Relaxed structures from a DFT study of Mg on Si's site at the Si core of the Lomer edge dislocation in SiC (F-43m)

They can include metastable forms and reference structures, such as a clean host or a free molecule. Learned potentials proposed many of the starting structures, and made any amorphous part.

The defect in the dipole's cell (C280MgSi279, charge -2), relaxed in r2SCAN:
560
Lattice="15.3561 -15.482 -1.5404 15.3562 15.482 1.5401 0 0 12.3218" pbc="T T T"
Si 15.329 -13.818 0
C 13.921 -12.655 0.001
C 16.979 -12.728 0.001
Si 15.748 -9.398 0.002
Si 18.828 -9.441 0.005
Si 12.739 -9.322 0.001
Si 9.73 -9.21 0.001
C 14.275 -8.266 0.001
C 17.307 -8.301 0
C 20.411 -8.321 -0.016
C 8.188 -8.199 0.001
C 11.271 -8.211 0.001
Si 6.649 -5.165 0
Si 9.726 -5.165 0
Si 12.734 -5.072 0
Si 15.727 -4.987 0.001
Si 18.813 -4.944 -0.001
Si 21.964 -4.882 0.001
Si 25.124 -4.882 0.001
C 8.188 -4.186 -0.001
C 5.179 -4.064 0
C 11.196 -4.064 0
C 14.161 -3.906 0.001
C 17.208 -3.855 0
C 20.335 -3.787 0
C 26.753 -3.787 0
C 23.544 -3.689 0
Si 7.037 -1.041 -0.004
Si 9.338 -1.04 -0.004
Si 4.187 -0.676 -0.004
Si 12.188 -0.675 -0.004
Si 1.138 -0.577 0.001
Si 15.237 -0.577 0.001
Si 18.346 -0.514 0
Si 28.741 -0.513 0
Si 21.546 -0.366 0
Si 25.541 -0.365 0
C 8.188 2.19 1.387
C 15.077 -14.905 1.541
Si 14.075 -11.565 1.541
Si 17.124 -11.628 1.541
C 18.728 -10.565 1.541
C 15.655 -10.492 1.541
C 12.675 -10.377 1.541
Si 8.188 -7.185 1.541
Si 11.273 -7.189 1.541
Si 14.286 -7.196 1.541
Si 17.322 -7.191 1.541
Si 20.426 -7.2 1.541
Si 23.544 -7.216 1.541
C 6.641 -6.181 1.541
C 9.735 -6.181 1.541
C 12.776 -6.12 1.541
C 15.783 -6.08 1.541
C 18.857 -6.064 1.541
C 21.985 -6.029 1.541
Si 8.188 -3.178 1.539
Si 5.253 -3.016 1.54
Si 11.122 -3.015 1.54
Si 14.031 -2.816 1.541
Si 17.086 -2.754 1.541
Si 20.25 -2.666 1.541
Si 26.838 -2.666 1.541
Si 23.544 -2.539 1.541
C 6.774 -2.057 1.537
C 9.601 -2.057 1.537
C 3.935 -1.758 1.541
C 12.44 -1.758 1.541
C 15.457 -1.666 1.541
C 18.552 -1.609 1.541
C 28.536 -1.609 1.541
C 21.767 -1.479 1.541
C 25.321 -1.478 1.541
Si 6.321 1.426 1.523
Si 10.055 1.426 1.523
Si 3.082 1.605 1.542
Si 13.294 1.605 1.542
Si 16.403 1.664 1.541
Si 19.433 1.757 1.541
Si 27.656 1.758 1.54
Si 22.255 2.082 1.54
Si 24.835 2.083 1.541
C 4.812 2.649 1.543
C 11.563 2.648 1.543
C 14.752 2.754 1.541
C 17.811 2.827 1.541
C 20.7 3.044 1.541
C 26.389 3.045 1.541
C 23.544 3.319 1.541
Si 12.904 6.041 1.545
Si 15.984 6.084 1.542
Si 18.993 6.16 1.541
Si 22.002 6.272 1.541
C 8.188 7.114 1.544
C 11.32 7.161 1.524
C 14.424 7.181 1.54
C 17.457 7.216 1.541
C 20.461 7.27 1.541
Si 18.998 10.409 1.541
Si 12.918 10.538 1.54
Si 16.004 10.495 1.541
C 14.524 11.627 1.541
C 17.57 11.576 1.541
Si 6.594 5.948 1.564
Si 9.781 5.948 1.564
Si 15.329 -13.818 3.081
C 13.921 -12.655 3.081
C 16.979 -12.728 3.08
Si 15.748 -9.398 3.08
Si 18.828 -9.441 3.077
Si 12.739 -9.322 3.081
Si 9.73 -9.21 3.081
C 14.275 -8.266 3.081
C 17.307 -8.301 3.082
C 20.411 -8.321 3.097
C 8.188 -8.199 3.081
C 11.27 -8.211 3.081
Si 6.649 -5.163 3.081
Si 9.726 -5.163 3.081
Si 12.733 -5.071 3.081
Si 15.726 -4.986 3.081
Si 18.813 -4.944 3.082
Si 21.964 -4.882 3.08
Si 25.124 -4.882 3.08
C 8.188 -4.183 3.081
C 5.18 -4.062 3.081
C 11.195 -4.062 3.081
C 14.16 -3.905 3.081
C 17.207 -3.854 3.082
C 20.334 -3.787 3.081
C 26.754 -3.787 3.081
C 23.544 -3.689 3.081
Si 7.043 -1.045 3.081
Si 9.332 -1.045 3.081
Si 4.205 -0.664 3.081
Si 12.17 -0.664 3.081
Si 1.145 -0.575 3.081
Si 15.231 -0.575 3.081
Si 18.344 -0.513 3.081
Si 28.744 -0.513 3.081
Si 21.546 -0.366 3.081
Si 25.542 -0.366 3.081
C 5.92 0.374 3.081
C 10.456 0.374 3.081
C 2.814 0.517 3.081
C 13.562 0.517 3.081
C 16.655 0.577 3.081
C 19.756 0.673 3.081
C 27.333 0.673 3.081
C 22.725 1.066 3.081
C 24.364 1.067 3.081
Mg 8.188 3.567 3.081
Si 4.922 3.791 3.081
Si 11.454 3.791 3.081
Si 14.608 3.854 3.081
Si 17.657 3.917 3.081
Si 20.609 4.097 3.081
Si 26.48 4.098 3.081
Si 23.544 4.285 3.081
C 6.433 4.907 3.081
C 9.943 4.907 3.081
C 13.004 4.917 3.081
C 16.077 4.989 3.081
C 19.057 5.104 3.081
C 22.014 5.265 3.081
C 25.074 5.266 3.081
Si 11.305 8.282 3.081
Si 14.41 8.291 3.081
Si 17.445 8.285 3.081
Si 20.459 8.293 3.081
C 12.874 9.417 3.081
C 15.949 9.402 3.081
C 18.955 9.361 3.081
C 9.746 9.453 3.081
Si 14.646 12.728 3.081
Si 17.7 12.666 3.082
C 16.275 13.816 3.081
C 15.073 -14.905 4.621
Si 14.08 -11.565 4.62
Si 17.134 -11.632 4.618
C 18.763 -10.562 4.619
C 15.667 -10.492 4.62
C 12.68 -10.377 4.621
Si 8.188 -7.185 4.621
Si 11.273 -7.189 4.621
Si 14.287 -7.196 4.621
Si 17.324 -7.191 4.621
Si 20.425 -7.195 4.623
Si 23.544 -7.217 4.613
C 6.641 -6.181 4.621
C 9.735 -6.181 4.621
C 12.777 -6.121 4.621
C 15.784 -6.08 4.622
C 18.857 -6.062 4.627
C 21.987 -6.03 4.623
Si 8.188 -3.178 4.623
Si 5.253 -3.016 4.623
Si 11.122 -3.015 4.622
Si 14.031 -2.816 4.621
Si 17.086 -2.753 4.622
Si 20.25 -2.666 4.621
Si 26.838 -2.666 4.621
Si 23.544 -2.539 4.621
C 6.774 -2.057 4.625
C 9.601 -2.057 4.625
C 3.935 -1.758 4.621
C 12.44 -1.758 4.621
C 15.457 -1.666 4.621
C 18.552 -1.608 4.621
C 28.535 -1.608 4.621
C 21.767 -1.479 4.621
C 25.321 -1.478 4.621
Si 6.321 1.426 4.639
Si 10.055 1.426 4.639
Si 3.082 1.605 4.62
Si 13.294 1.605 4.619
Si 16.403 1.664 4.621
Si 19.433 1.757 4.621
Si 27.656 1.758 4.621
Si 22.255 2.082 4.621
Si 24.835 2.083 4.621
C 4.812 2.649 4.619
C 11.563 2.648 4.619
C 14.752 2.754 4.621
C 17.811 2.827 4.621
C 20.7 3.044 4.621
C 26.389 3.045 4.621
C 23.544 3.319 4.621
Si 6.594 5.948 4.598
Si 9.781 5.948 4.598
Si 12.904 6.041 4.617
Si 15.984 6.084 4.62
Si 18.993 6.16 4.621
Si 22.002 6.272 4.621
C 8.188 7.114 4.618
C 11.32 7.161 4.638
C 14.425 7.181 4.622
C 17.457 7.216 4.621
C 20.461 7.271 4.621
Si 18.999 10.411 4.621
Si 12.919 10.538 4.622
Si 16.005 10.496 4.621
C 14.524 11.628 4.622
C 17.572 11.577 4.621
C 8.188 2.19 4.775
Si 8.188 3.508 6.144
Si 15.323 -13.819 6.161
C 13.92 -12.653 6.161
C 16.973 -12.725 6.161
Si 15.753 -9.399 6.16
Si 18.834 -9.445 6.158
Si 12.741 -9.322 6.161
Si 9.73 -9.21 6.161
C 20.432 -8.351 6.16
C 14.278 -8.267 6.161
C 17.315 -8.304 6.161
C 8.188 -8.2 6.161
C 11.272 -8.212 6.161
Si 6.649 -5.165 6.162
Si 9.727 -5.165 6.162
Si 12.734 -5.073 6.161
Si 15.728 -4.987 6.161
Si 18.814 -4.944 6.163
Si 21.965 -4.882 6.161
Si 25.123 -4.882 6.161
C 8.188 -4.186 6.163
C 5.179 -4.064 6.162
C 11.197 -4.064 6.162
C 14.162 -3.906 6.161
C 17.209 -3.854 6.163
C 20.336 -3.787 6.162
C 26.752 -3.787 6.162
C 23.544 -3.689 6.162
Si 7.037 -1.041 6.166
Si 9.338 -1.04 6.166
Si 4.188 -0.675 6.166
Si 12.188 -0.675 6.166
Si 1.139 -0.577 6.161
Si 15.237 -0.577 6.161
Si 18.347 -0.513 6.161
Si 28.741 -0.513 6.161
Si 21.546 -0.365 6.161
Si 25.541 -0.365 6.161
C 5.88 0.356 6.171
C 10.496 0.356 6.171
C 2.804 0.515 6.161
C 13.572 0.515 6.161
C 16.659 0.577 6.161
C 19.757 0.673 6.161
C 27.331 0.673 6.161
C 22.725 1.066 6.161
C 24.363 1.067 6.161
Si 4.923 3.755 6.151
Si 11.453 3.755 6.151
Si 14.598 3.849 6.159
Si 17.652 3.916 6.161
Si 20.607 4.097 6.161
Si 26.481 4.098 6.161
Si 23.544 4.285 6.161
C 6.598 4.774 6.152
C 9.778 4.774 6.152
C 12.968 4.919 6.16
C 16.065 4.99 6.161
C 19.053 5.104 6.161
C 22.013 5.265 6.161
C 25.075 5.266 6.161
Si 11.306 8.287 6.163
Si 14.408 8.291 6.161
Si 17.445 8.285 6.161
Si 20.459 8.293 6.161
C 12.874 9.42 6.167
C 15.948 9.401 6.162
C 18.955 9.361 6.161
C 9.745 9.452 6.163
Si 14.646 12.729 6.162
Si 17.7 12.666 6.161
C 16.275 13.816 6.161
C 15.072 -14.905 7.702
Si 14.08 -11.565 7.702
Si 17.131 -11.633 7.702
C 18.762 -10.561 7.702
C 15.668 -10.491 7.702
C 12.68 -10.377 7.702
Si 8.188 -7.186 7.702
Si 11.274 -7.19 7.701
Si 14.29 -7.198 7.701
Si 17.327 -7.194 7.701
Si 20.437 -7.209 7.701
Si 23.544 -7.217 7.702
C 6.64 -6.183 7.701
C 9.736 -6.183 7.701
C 12.779 -6.122 7.701
C 15.788 -6.083 7.701
C 18.866 -6.072 7.701
C 21.988 -6.035 7.702
Si 8.188 -3.181 7.703
Si 5.251 -3.019 7.703
Si 11.125 -3.019 7.703
Si 14.036 -2.821 7.702
Si 17.088 -2.753 7.701
Si 20.252 -2.665 7.702
Si 26.836 -2.665 7.702
Si 23.544 -2.538 7.702
C 6.773 -2.06 7.704
C 9.602 -2.06 7.704
C 3.928 -1.765 7.704
C 12.447 -1.765 7.703
C 15.459 -1.667 7.701
C 18.554 -1.608 7.702
C 28.534 -1.609 7.701
C 21.768 -1.478 7.702
C 25.32 -1.478 7.702
Si 6.239 1.426 7.702
Si 10.137 1.426 7.702
Si 3.059 1.598 7.7
Si 13.317 1.598 7.7
Si 16.409 1.663 7.701
Si 19.434 1.758 7.702
Si 27.654 1.758 7.701
Si 22.255 2.083 7.702
Si 24.834 2.084 7.702
C 8.188 2.41 7.73
C 4.782 2.652 7.702
C 11.594 2.652 7.702
C 14.759 2.756 7.702
C 17.812 2.828 7.702
C 20.701 3.045 7.702
C 26.388 3.046 7.702
C 23.544 3.32 7.702
Si 6.626 5.932 7.69
Si 9.749 5.932 7.69
Si 12.897 6.036 7.698
Si 15.979 6.083 7.7
Si 18.991 6.16 7.701
Si 22.002 6.272 7.701
C 8.188 7.109 7.699
C 11.3 7.131 7.7
C 14.417 7.177 7.701
C 17.454 7.215 7.701
C 20.46 7.27 7.701
Si 18.997 10.409 7.702
Si 12.918 10.538 7.704
Si 16.003 10.495 7.702
C 14.523 11.628 7.703
C 17.57 11.575 7.701
Si 15.323 -13.819 9.242
C 13.92 -12.653 9.242
C 16.973 -12.725 9.242
Si 15.753 -9.399 9.243
Si 18.834 -9.445 9.245
Si 12.741 -9.322 9.242
Si 9.73 -9.21 9.242
C 20.432 -8.351 9.243
C 14.278 -8.267 9.242
C 17.315 -8.304 9.242
C 8.188 -8.2 9.242
C 11.272 -8.212 9.242
Si 6.648 -5.167 9.242
Si 9.727 -5.167 9.242
Si 12.735 -5.074 9.242
Si 15.73 -4.988 9.241
Si 18.815 -4.944 9.24
Si 21.965 -4.882 9.242
Si 25.123 -4.882 9.242
C 8.188 -4.189 9.242
C 5.178 -4.066 9.242
C 11.198 -4.066 9.242
C 14.164 -3.909 9.241
C 17.21 -3.855 9.24
C 20.336 -3.787 9.241
C 26.752 -3.787 9.241
C 23.544 -3.689 9.241
Si 7.037 -1.045 9.242
Si 9.338 -1.045 9.242
Si 4.181 -0.68 9.242
Si 12.194 -0.68 9.242
Si 1.135 -0.58 9.242
Si 15.241 -0.58 9.242
Si 18.348 -0.514 9.242
Si 28.74 -0.513 9.242
Si 21.547 -0.365 9.242
Si 25.541 -0.365 9.242
C 5.892 0.366 9.242
C 10.483 0.366 9.242
C 2.802 0.514 9.242
C 13.573 0.514 9.242
C 16.66 0.577 9.242
C 19.758 0.673 9.242
C 27.331 0.674 9.242
C 22.725 1.067 9.242
C 24.363 1.068 9.242
Si 8.188 3.573 9.242
Si 4.915 3.757 9.242
Si 11.461 3.757 9.242
Si 14.601 3.849 9.242
Si 17.653 3.916 9.242
Si 20.607 4.097 9.242
Si 26.481 4.098 9.242
Si 23.544 4.285 9.242
C 6.596 4.785 9.242
C 9.78 4.784 9.242
C 12.969 4.921 9.242
C 16.065 4.991 9.242
C 19.052 5.104 9.242
C 22.013 5.266 9.242
C 25.075 5.266 9.242
Si 11.295 8.272 9.242
Si 14.404 8.288 9.242
Si 17.442 8.284 9.242
Si 20.457 8.292 9.242
C 9.743 9.447 9.242
C 12.866 9.41 9.242
C 15.944 9.399 9.241
C 18.953 9.359 9.242
Si 14.644 12.729 9.242
Si 17.695 12.661 9.243
C 16.273 13.815 9.242
C 15.073 -14.905 10.782
Si 14.08 -11.565 10.783
Si 17.134 -11.632 10.785
C 18.763 -10.562 10.784
C 15.667 -10.491 10.783
C 12.68 -10.377 10.782
Si 8.188 -7.186 10.782
Si 11.274 -7.19 10.782
Si 14.288 -7.197 10.782
Si 17.324 -7.191 10.782
Si 20.425 -7.195 10.78
Si 23.544 -7.217 10.79
C 6.64 -6.183 10.782
C 9.735 -6.183 10.782
C 12.778 -6.122 10.782
C 15.785 -6.081 10.782
C 18.858 -6.062 10.776
C 21.987 -6.03 10.78
Si 8.188 -3.182 10.78
Si 5.251 -3.019 10.781
Si 11.125 -3.019 10.781
Si 14.037 -2.821 10.781
Si 17.088 -2.755 10.781
Si 20.251 -2.666 10.782
Si 26.837 -2.666 10.782
Si 23.544 -2.539 10.782
C 6.773 -2.06 10.779
C 9.602 -2.06 10.779
C 3.928 -1.765 10.78
C 12.447 -1.765 10.78
C 15.46 -1.668 10.782
C 18.554 -1.609 10.782
C 28.534 -1.609 10.782
C 21.768 -1.479 10.782
C 25.32 -1.478 10.782
Si 6.238 1.426 10.782
Si 10.137 1.426 10.782
Si 3.059 1.598 10.784
Si 13.317 1.598 10.784
Si 16.409 1.663 10.783
Si 19.434 1.757 10.782
Si 27.654 1.758 10.782
Si 22.255 2.083 10.782
Si 24.834 2.084 10.782
C 8.188 2.41 10.753
C 4.782 2.652 10.782
C 11.594 2.652 10.782
C 14.759 2.756 10.782
C 17.812 2.828 10.782
C 20.701 3.045 10.782
C 26.388 3.046 10.782
C 23.544 3.32 10.782
Si 6.626 5.932 10.794
Si 9.749 5.932 10.794
Si 12.897 6.036 10.785
Si 15.979 6.083 10.783
Si 18.991 6.16 10.782
Si 22.002 6.272 10.782
C 8.188 7.109 10.785
C 11.299 7.131 10.784
C 14.417 7.177 10.783
C 17.453 7.215 10.782
C 20.46 7.27 10.782
Si 18.996 10.408 10.782
Si 12.917 10.538 10.78
Si 16.002 10.493 10.782
C 14.522 11.627 10.78
C 17.567 11.572 10.782
C 5.88 0.356 12.313
C 10.496 0.356 12.313
C 2.804 0.514 12.323
C 13.572 0.515 12.323
C 16.659 0.576 12.322
C 19.757 0.672 12.322
C 27.331 0.673 12.322
C 22.725 1.066 12.322
C 24.363 1.067 12.322
Si 8.188 3.508 12.339
Si 4.923 3.755 12.333
Si 11.453 3.755 12.333
Si 14.598 3.849 12.325
Si 17.652 3.916 12.323
Si 20.607 4.097 12.322
Si 26.481 4.098 12.322
Si 23.544 4.285 12.322
C 6.598 4.774 12.332
C 9.778 4.774 12.332
C 12.968 4.92 12.324
C 16.065 4.99 12.323
C 19.053 5.104 12.323
C 22.013 5.266 12.322
C 25.075 5.266 12.322
Si 11.306 8.287 12.321
Si 14.408 8.291 12.323
Si 17.444 8.285 12.323
Si 20.458 8.292 12.322
C 12.874 9.419 12.317
C 15.947 9.401 12.322
C 18.954 9.36 12.322
C 9.745 9.452 12.321
Si 14.643 12.727 12.322
Si 17.695 12.66 12.321
C 16.272 13.814 12.322
